Simulation summary

Crystal & Space group & System & Functional & Result & experiment \\
\hline
MoNb$_2$S$_2$Se$_4$ & No. 156 & uniaxial strain ε = +1.2% along [11$\bar{2}$0] & DFT-LDA & D(E) averaged from about 0.2 eV below to about 0.2 eV above E$_F$ 0.618 states/eV per atom & - \\
Ni$_2$Ca$_2$O$_5$ & No. 123 & - & OFR2 & D(E) averaged from about 0.2 eV below to about 0.2 eV above E$_F$ 0.728 states/eV per atom & - \\
Mn3Co2 & C2/c & - & BEEF-vdW & D(E) averaged from about 0.2 eV below to about 0.2 eV above E$_F$ 1.400 states/eV per atom & - \\
In$_2$Sc$_6$CN & No. 123 & under +0.75% shear between [110] and [001] & optPBE-vdW & D(E) averaged from about 0.2 eV below to about 0.2 eV above E$_F$ 0.395 states/eV per atom & - \\
U2N2Se & P-3m1 & - & r2SCAN-L & D(E) averaged from about 0.2 eV below to about 0.2 eV above E$_F$ 0.897 states/eV per atom; spin polarization around the Fermi energy 99.90 %; largest on-site spin moment 1.985 Bohr magnetons & ordered moment 2.2 μB (for U, 4.2 K) \\
TaNbPt & P4/nmm & - & GGA-PBEsol & D(E) averaged from about 0.2 eV below to about 0.2 eV above E$_F$ 0.768 states/eV per atom; isotropic shear modulus μ (Hill approximation) 75.25 GPa; Hill-averaged Young's modulus 203.3 GPa; elastic stiffness c11 302.7 GPa; elastic stiffness c12 197.1 GPa; elastic stiffness c13 174.1 GPa & - \\
YNi2Zn & Pmma & - & DFT-LDA & D(E) averaged from about 0.2 eV below to about 0.2 eV above E$_F$ 0.705 states/eV per atom & - \\
Pd$_2$Ni$_3$Co & No. 156 & - & N12 & D(E) averaged from about 0.2 eV below to about 0.2 eV above E$_F$ 1.443 states/eV per atom; spin polarization around the Fermi energy -63.52 %; largest on-site spin moment 1.666 Bohr magnetons & - \\
VPSe & No. 71 & ε$_{biax}$ = +2.25% in the (001) plane, all other strains zero & r²SCAN & D(E) averaged from about 0.2 eV below to about 0.2 eV above E$_F$ 0.348 states/eV per atom; spin polarization around the Fermi energy 59.93 %; largest on-site spin moment 0.998 Bohr magnetons; energy relative to the unstrained structure 12.06 meV atom⁻¹; avg. in-plane stress (+ = tension) 5.487 GPa & - \\
Ag$_6$La$_2$Ca & No. 191 & uniaxial strain ε = -2.4% along [11$\bar{2}$0] & GGA-PBEsol & D(E) averaged from about 0.2 eV below to about 0.2 eV above E$_F$ 0.773 states/eV per atom; energy relative to the unstrained structure 1.946 meV atom⁻¹; longitudinal stress in uniaxial tension (+) or compression (−) -1.172 GPa & - \\
Pd$_2$Ge & No. 194 & - & MS2 & D(E) averaged from about 0.2 eV below to about 0.2 eV above E$_F$ 0.513 states/eV per atom & - \\
TaMnC & P-62m & - & TM & D(E) averaged from about 0.2 eV below to about 0.2 eV above E$_F$ 0.533 states/eV per atom & - \\